Computed values

SnHfS2Se2 (space group Cm, #8) by HISS -> computed lowest direct bandgap 1.484 eV